Relaxed structures from a DFT study of the Al vacancy at the Al core of the 90° Shockley partial in AlAs (F-43m)

They can include metastable forms and reference structures, such as a clean host or a free molecule. Learned potentials proposed many of the starting structures, and made any amorphous part.

The defect in the dipole's cell (Al287As288, charge +2, net moment 1 μB), relaxed in r2SCAN:
575
Lattice="19.6482 -19.728 0.0167 22.0094 19.728 -0.0284 0 0 16.0645" pbc="T T T"
Al 22.802 -16.022 0.022
As 15.696 -13.563 0.015
As 22.668 -13.565 0.015
Al 18.022 -12.735 0.014
Al 24.961 -12.72 0.027
As 10.992 -10.288 0.023
As 17.983 -10.27 0.013
As 24.917 -10.266 0.013
Al 20.306 -9.451 0.011
Al 13.321 -9.43 0.016
Al 27.218 -9.445 0.013
As 20.335 -6.986 0.009
As 27.231 -6.991 0.01
As 13.347 -6.945 0.013
Al 22.655 -6.162 0.007
Al 29.54 -6.199 0.026
Al 8.664 -6.111 0.009
Al 15.696 -6.141 0.012
As 15.786 -3.673 0.022
As 22.772 -3.696 0.002
As 29.605 -3.733 0.018
Al 3.862 -2.872 0.003
Al 18.153 -2.873 0.01
Al 25.095 -2.863 -0.005
As 3.57 -0.413 0.033
As 18.412 -0.418 0.035
Al 20.779 0.42 0.003
Al 13.55 0.548 -0.004
As 35.496 2.829 0.009
As 7.722 2.909 -0.007
As 14.203 2.929 -0.008
As 21.135 2.867 0
Al 16.541 3.69 -0.009
Al 23.481 3.709 -0.004
Al 37.826 3.704 -0.013
As 16.693 6.145 0.004
As 30.648 6.104 0.038
As 23.615 6.169 0
Al 12.17 7.035 -0.01
Al 19.002 6.973 -0.002
Al 25.952 6.986 0.005
Al 32.992 6.951 0.003
As 19.054 9.433 0.006
As 12.166 9.464 -0.007
As 26.007 9.455 0
Al 14.469 10.243 0.031
Al 21.359 10.272 -0.004
Al 28.339 10.281 0.011
As 21.338 12.738 -0.009
As 28.343 12.762 -0.009
Al 16.736 13.495 -0.002
Al 23.648 13.564 -0.015
Al 18.909 16.833 -0.024
Al 8.403 0.53 0.079
Al 30.629 3.622 0.098
Al 9.963 3.828 0.076
As 14.442 12.686 0.076
Al 31.927 -3.01 0.231
As 32.488 -0.603 0.744
As 34.795 -0.613 1.746
As 28.831 -0.469 1.939
Al 24.31 0.426 1.934
As 17.02 -16.845 2.01
Al 19.336 -16.017 2.014
As 19.198 -13.56 2.016
As 26.118 -13.56 2.021
Al 14.487 -12.772 2.022
Al 21.509 -12.738 2.018
As 14.478 -10.287 2.021
As 21.463 -10.279 2.014
As 28.351 -10.266 2.018
Al 23.769 -9.452 2.017
Al 30.66 -9.498 2.016
Al 9.826 -9.435 2.031
Al 16.813 -9.45 2.021
As 30.648 -7.068 2.019
As 16.844 -6.975 2.024
As 23.79 -6.994 2.011
As 9.838 -6.942 2.022
Al 19.184 -6.162 2.017
Al 26.096 -6.177 2.011
Al 12.164 -6.057 2.001
As 5.076 -3.678 2.013
As 19.295 -3.697 2.019
As 26.186 -3.716 2.001
As 12.17 -3.554 1.979
Al 35.162 -3.044 2.017
Al 21.638 -2.868 2.004
Al 28.495 -2.928 2.016
Al 7.413 -2.843 2.018
Al 14.571 -2.825 2.004
As 7.209 -0.374 2.032
As 14.737 -0.358 1.986
As 21.94 -0.413 1.985
Al 4.766 0.436 2.012
Al 17.197 0.429 2.001
Al 39.379 0.433 1.96
As 10.963 2.74 1.972
As 4.321 2.87 2.008
As 17.647 2.859 2
As 24.655 2.872 1.99
Al 34.209 3.575 2.019
Al 6.603 3.713 2.01
Al 19.985 3.691 1.998
Al 27.034 3.672 2
Al 13.086 3.815 1.989
As 20.137 6.15 2.006
As 27.124 6.14 2.007
As 34.156 6.069 2.003
As 13.283 6.245 2.003
Al 29.476 6.943 2.048
Al 8.75 7.024 2
Al 15.588 6.995 2.013
Al 22.456 6.989 2.004
As 15.616 9.439 2.032
As 29.509 9.43 2.02
As 22.514 9.454 2.005
Al 17.912 10.258 2.014
Al 24.835 10.28 2.004
As 17.884 12.714 2.015
As 24.826 12.75 1.995
Al 20.176 13.552 1.999
Al 27.151 13.578 1.997
As 20.072 16.013 1.983
Al 22.364 16.851 1.977
As 22.072 19.31 1.966
Al 32.942 -6.293 2.126
As 31.765 2.778 2.153
As 32.898 -3.857 2.27
Al 31.069 0.412 2.472
As 38.162 -0.419 3.911
Al 27.671 0.414 3.894
Al 35.77 0.416 3.882
Al 10.001 3.802 3.896
As 20.5 -16.855 4.018
Al 22.799 -16.025 4.021
As 15.694 -13.572 4.022
As 22.661 -13.572 4.023
Al 18.021 -12.743 4.021
Al 24.956 -12.746 4.02
As 10.991 -10.299 4.034
As 17.986 -10.279 4.021
As 24.9 -10.295 4.022
Al 20.308 -9.457 4.02
Al 27.195 -9.478 4.02
Al 13.314 -9.422 4.021
As 20.339 -6.995 4.017
As 27.186 -7.041 4.021
As 13.33 -6.927 4.01
Al 29.502 -6.326 4.026
Al 22.656 -6.166 4.016
Al 8.66 -6.108 4.033
Al 15.679 -6.117 4.023
As 29.489 -3.909 4.008
As 36.306 -3.762 4.045
As 22.767 -3.705 4.008
As 8.643 -3.614 4.034
As 15.746 -3.636 4.025
Al 3.842 -2.881 4.013
Al 18.128 -2.858 4.015
Al 25.086 -2.877 4.004
Al 11.002 -2.741 4.037
As 3.568 -0.421 3.978
As 18.364 -0.4 4.006
As 25.357 -0.42 3.971
As 11.022 -0.248 3.952
Al 1.214 0.425 3.982
Al 20.771 0.421 3.989
Al 8.348 0.53 4.011
Al 13.619 0.55 3.981
As 28.193 2.835 4.03
As 7.742 2.917 4.031
As 14.224 2.94 3.982
As 21.137 2.865 3.995
As 35.476 2.856 4.005
Al 16.557 3.703 4.011
Al 23.485 3.698 3.994
Al 37.824 3.695 3.983
As 9.887 6.239 4.016
As 16.696 6.158 4.023
As 23.617 6.161 4.006
Al 32.991 6.939 4.018
Al 19.006 6.976 4.016
Al 25.953 6.98 4.011
Al 12.168 7.055 4.009
As 19.054 9.434 4.018
As 12.159 9.484 4.022
As 26.006 9.451 4.01
Al 14.476 10.228 4.048
Al 21.358 10.27 4.013
Al 28.337 10.278 4.021
As 21.334 12.733 4.007
As 28.34 12.761 4.007
Al 16.738 13.51 4.031
Al 23.642 13.558 4.001
As 23.542 16.02 3.986
Al 18.909 16.854 3.981
Al 30.614 3.616 4.149
As 30.642 6.096 4.08
As 14.461 12.661 4.092
Al 31.701 -3.035 4.271
As 31.174 -0.618 4.805
As 28.854 -0.614 5.776
As 34.828 -0.476 5.922
As 7.053 -0.394 5.944
Al 39.353 0.422 5.927
As 16.996 -16.854 6.02
Al 19.319 -16.027 6.022
As 19.188 -13.569 6.03
As 26.101 -13.551 6.032
Al 14.524 -12.736 6.032
Al 21.499 -12.746 6.029
As 14.496 -10.264 6.023
As 21.453 -10.287 6.03
As 28.346 -10.252 6.031
Al 23.759 -9.461 6.026
Al 30.655 -9.477 6.049
Al 9.825 -9.45 6.045
Al 16.828 -9.442 6.025
As 9.834 -6.96 6.04
As 16.858 -6.973 6.014
As 23.774 -7.006 6.027
Al 19.194 -6.158 6.019
Al 26.081 -6.204 6.028
Al 12.17 -6.097 6.031
As 26.146 -3.753 6.022
As 5.033 -3.704 6.028
As 19.305 -3.695 6.006
As 12.194 -3.597 6.036
Al 28.459 -3.034 6.005
Al 7.35 -2.861 6.021
Al 21.645 -2.866 6.011
Al 35.143 -2.939 6.035
Al 14.584 -2.79 6.046
As 21.93 -0.411 5.989
Al 4.682 0.426 5.975
Al 17.213 0.443 6.019
Al 24.277 0.437 5.986
As 4.292 2.868 6.01
As 17.689 2.871 6.009
As 24.634 2.881 6.009
As 11.001 3 6.04
Al 6.565 3.725 6.017
Al 20.018 3.695 6.007
Al 27 3.692 6.013
Al 34.29 3.686 6.05
Al 13.286 3.825 6.04
As 34.205 6.148 6.024
As 20.152 6.156 6.02
As 27.112 6.153 6.025
As 13.294 6.253 6.022
Al 8.728 7.037 6.003
Al 15.605 7.009 6.04
Al 22.468 6.986 6.016
As 22.516 9.45 6.02
As 29.502 9.435 6.035
Al 17.921 10.256 6.029
Al 24.835 10.269 6.019
As 17.895 12.705 6.027
As 24.812 12.737 6.011
Al 20.179 13.561 6.013
Al 27.133 13.555 6.012
As 20.071 16.025 5.993
Al 22.364 16.857 5.991
As 22.074 19.318 5.952
As 30.647 -7.042 6.056
Al 32.952 -6.284 6.111
As 14.741 -0.309 6.055
Al 29.461 6.958 6.064
As 15.619 9.449 6.057
As 32.919 -3.844 6.196
Al 11.065 0.588 6.192
As 31.949 2.831 6.172
Al 32.604 0.455 6.483
As 25.499 -0.41 7.941
Al 27.898 0.421 7.909
Al 35.995 0.396 7.883
As 20.483 -16.858 8.03
Al 22.777 -16.025 8.029
As 15.698 -13.567 8.043
As 22.657 -13.566 8.037
Al 18.024 -12.738 8.041
Al 24.945 -12.714 8.026
As 17.985 -10.272 8.037
As 24.911 -10.261 8.034
Al 13.325 -9.451 8.036
Al 20.307 -9.451 8.037
Al 27.21 -9.433 8.033
As 13.36 -6.971 8.015
As 20.335 -6.985 8.033
As 27.229 -6.982 8.039
Al 8.61 -6.183 8.049
Al 22.655 -6.158 8.033
Al 15.704 -6.148 8.021
As 36.301 -3.782 8.025
As 8.525 -3.723 8.048
As 15.81 -3.677 7.998
As 22.77 -3.692 8.024
Al 3.844 -2.873 8.039
Al 10.859 -2.905 8.013
Al 18.173 -2.865 8.016
Al 25.093 -2.86 8.021
As 3.582 -0.409 8.02
As 18.453 -0.412 7.975
As 38.315 -0.427 7.972
Al 1.202 0.419 8.004
Al 20.805 0.425 7.99
As 35.499 2.828 8.04
As 7.659 2.896 8.038
As 21.151 2.871 8.018
As 28.219 2.856 8.001
As 14.413 3.05 8.041
Al 23.489 3.707 8.02
Al 37.83 3.7 8.016
Al 9.893 3.84 8.033
Al 16.696 3.784 8.039
As 16.755 6.221 8.045
As 23.616 6.165 8.029
As 9.86 6.265 8.016
Al 32.99 6.945 8.037
Al 12.166 7.038 8.032
Al 19.053 7.017 8.035
Al 25.949 6.974 8.035
As 25.993 9.438 8.032
As 12.161 9.466 8.033
As 19.074 9.467 8.04
Al 28.322 10.249 8.044
Al 21.375 10.29 8.029
As 28.298 12.717 8.028
As 21.34 12.751 8.024
Al 16.738 13.498 8.03
Al 23.648 13.568 8.02
As 23.543 16.032 8.007
Al 18.914 16.836 8.008
As 10.992 -10.296 8.056
Al 29.54 -6.197 8.057
As 29.606 -3.731 8.051
As 10.137 -0.528 8.071
Al 7.906 0.444 8.069
Al 30.626 3.62 8.129
As 30.645 6.1 8.07
Al 14.469 10.246 8.066
As 14.443 12.689 8.11
Al 13.913 0.669 8.23
Al 31.929 -3.01 8.264
As 32.489 -0.603 8.778
Al 11.639 0.69 9.496
As 34.799 -0.611 9.778
As 12.271 -3.629 9.944
As 17.02 -16.845 10.044
Al 19.335 -16.017 10.047
As 19.198 -13.56 10.049
As 26.078 -13.521 10.038
Al 21.507 -12.737 10.048
As 14.483 -10.296 10.047
As 21.46 -10.277 10.045
As 28.338 -10.24 10.042
Al 16.817 -9.454 10.046
Al 23.766 -9.449 10.044
As 16.851 -6.979 10.04
As 23.785 -6.99 10.042
Al 19.188 -6.159 10.041
Al 26.092 -6.172 10.043
Al 12.197 -6.117 10.009
As 19.304 -3.692 10.034
As 26.18 -3.71 10.033
Al 21.646 -2.861 10.03
Al 28.49 -2.925 10.047
Al 14.692 -2.838 10.011
As 28.822 -0.466 9.97
As 15.17 -0.418 10.044
As 21.945 -0.405 10
Al 17.467 0.418 10.045
Al 24.312 0.429 9.96
Al 39.396 0.434 9.995
As 4.247 2.866 10.034
As 17.746 2.872 10.044
As 24.657 2.875 10.023
As 10.992 3.003 10.007
Al 20.051 3.708 10.042
Al 27.034 3.672 10.033
Al 6.495 3.765 10.003
Al 13.259 3.857 10.02
As 27.125 6.14 10.041
As 34.157 6.066 10.036
As 20.168 6.165 10.043
As 13.306 6.279 10.049
Al 22.478 6.998 10.041
Al 8.709 7.058 10.012
As 22.521 9.46 10.04
Al 17.923 10.272 10.05
Al 24.839 10.279 10.04
As 17.888 12.725 10.05
As 24.818 12.745 10.032
Al 20.18 13.56 10.035
Al 27.138 13.566 10.037
As 20.074 16.021 10.02
Al 22.365 16.857 10.016
As 22.1 19.32 10.003
Al 14.49 -12.778 10.052
Al 30.654 -9.49 10.051
Al 9.829 -9.441 10.068
As 30.647 -7.061 10.052
As 9.847 -6.948 10.053
As 5.044 -3.695 10.057
Al 35.164 -3.042 10.05
Al 7.367 -2.853 10.082
Al 4.647 0.425 10.082
Al 34.211 3.572 10.052
Al 29.477 6.94 10.082
Al 15.617 7.022 10.052
As 29.511 9.426 10.054
As 15.624 9.46 10.069
Al 32.942 -6.29 10.16
As 7.014 -0.39 10.177
As 31.763 2.778 10.186
As 32.9 -3.855 10.303
Al 31.064 0.412 10.503
As 11.716 -0.402 11.72
As 38.169 -0.416 11.943
Al 27.663 0.415 11.929
Al 35.775 0.418 11.914
As 13.35 -6.951 12.038
As 29.485 -3.904 12.04
As 22.76 -3.699 12.044
Al 25.081 -2.874 12.04
Al 11.178 -2.813 11.985
As 25.346 -0.416 12.01
Al 14.04 0.42 12.036
As 14.302 2.883 12.006
As 35.479 2.857 12.039
As 7.612 3.017 12.029
Al 16.606 3.703 12.038
Al 23.505 3.707 12.04
Al 37.828 3.698 12.019
Al 9.877 3.87 11.999
As 23.631 6.17 12.046
As 9.86 6.292 12.011
Al 19.022 6.981 12.048
Al 25.964 6.991 12.048
Al 12.162 7.062 12.047
As 26.019 9.464 12.045
Al 21.363 10.274 12.048
As 21.335 12.736 12.043
As 28.367 12.786 12.038
Al 23.643 13.561 12.039
As 23.539 16.023 12.027
Al 18.909 16.857 12.018
As 20.487 -16.853 12.063
Al 22.781 -16.019 12.071
As 15.696 -13.569 12.059
As 22.651 -13.567 12.062
Al 18.023 -12.74 12.057
Al 24.941 -12.732 12.062
As 10.995 -10.301 12.069
As 17.985 -10.274 12.056
As 24.893 -10.284 12.057
Al 20.308 -9.453 12.055
Al 27.189 -9.47 12.056
Al 13.324 -9.438 12.053
As 20.333 -6.989 12.052
As 27.182 -7.035 12.053
Al 29.499 -6.321 12.059
Al 22.653 -6.163 12.051
Al 8.692 -6.063 12.06
Al 15.7 -6.142 12.054
As 36.307 -3.76 12.08
As 15.8 -3.671 12.053
As 8.726 -3.543 12.052
Al 3.838 -2.877 12.063
Al 18.173 -2.862 12.05
As 3.557 -0.415 12.098
As 18.496 -0.412 12.097
Al 1.205 0.426 12.053
Al 20.852 0.421 12.053
As 28.19 2.835 12.065
As 21.167 2.872 12.053
As 30.642 6.096 12.115
As 16.716 6.159 12.055
Al 32.992 6.937 12.052
As 19.06 9.438 12.052
As 12.156 9.49 12.055
Al 14.475 10.232 12.084
Al 28.352 10.296 12.054
As 14.461 12.664 12.126
Al 16.738 13.511 12.066
Al 8.034 0.633 12.185
Al 30.612 3.616 12.183
Al 31.699 -3.033 12.303
As 31.169 -0.616 12.837
Al 10.594 0.66 13.557
As 28.85 -0.614 13.809
Al 28.456 -3.034 14.039
As 34.825 -0.475 13.951
Al 24.287 0.438 14.043
Al 39.344 0.424 13.97
As 10.921 3.032 14.002
Al 13.227 3.774 13.999
As 13.28 6.215 14.038
Al 8.731 7.043 14.045
As 24.83 12.749 14.044
Al 20.176 13.556 14.048
Al 27.154 13.577 14.043
As 20.067 16.021 14.029
Al 22.359 16.856 14.031
As 22.059 19.317 14.008
As 16.997 -16.851 14.06
Al 19.32 -16.022 14.069
As 19.188 -13.564 14.07
As 26.096 -13.521 14.078
Al 14.524 -12.731 14.07
Al 21.501 -12.743 14.073
As 14.495 -10.258 14.068
As 21.452 -10.283 14.067
As 28.346 -10.247 14.064
Al 23.76 -9.462 14.069
Al 30.654 -9.471 14.082
Al 9.831 -9.435 14.076
Al 16.828 -9.44 14.066
As 16.856 -6.972 14.066
As 23.772 -7.006 14.063
As 30.646 -7.037 14.087
As 9.852 -6.94 14.065
Al 32.951 -6.281 14.145
Al 19.193 -6.159 14.063
Al 26.08 -6.206 14.066
Al 12.197 -6.108 14.058
As 26.143 -3.754 14.057
As 5.079 -3.68 14.055
As 19.304 -3.696 14.065
As 12.263 -3.625 14.051
Al 21.647 -2.867 14.059
Al 35.141 -2.938 14.068
Al 7.411 -2.83 14.057
Al 14.648 -2.835 14.07
As 21.946 -0.413 14.074
Al 4.699 0.438 14.107
Al 17.302 0.423 14.094
As 4.292 2.876 14.061
As 17.681 2.862 14.061
As 24.641 2.883 14.057
Al 20.012 3.695 14.055
Al 27.005 3.696 14.053
Al 34.29 3.687 14.082
Al 6.551 3.766 14.088
As 34.207 6.149 14.058
As 20.15 6.155 14.058
As 27.118 6.16 14.062
Al 15.587 6.988 14.061
Al 22.469 6.99 14.053
Al 29.465 6.967 14.099
As 15.613 9.433 14.088
As 29.509 9.447 14.069
As 22.521 9.454 14.054
Al 17.914 10.245 14.061
Al 24.842 10.279 14.053
As 17.891 12.696 14.061
As 32.918 -3.842 14.228
As 7.099 -0.372 14.204
As 14.899 -0.376 14.163
As 31.949 2.833 14.204
Al 32.602 0.455 14.513
As 10.919 -0.248 15.816
Al 27.906 0.42 15.946
Al 35.986 0.397 15.916
Al 10.979 -2.734 15.986
As 25.51 -0.414 15.987
As 38.3 -0.431 16.005
As 28.225 2.856 16.036
As 9.877 6.258 16.043
As 23.555 16.03 16.035
As 20.501 -16.852 16.074
As 36.298 -3.786 16.056
As 8.639 -3.623 16.062
Al 1.193 0.425 16.056
